DFT results

crystal	case	functional	shortest bond from adsorbate S to surface Cu [Å]
H2S adsorbed on bare Cu(111)	coverage 1.14 per nm², intact	RPBE	2.57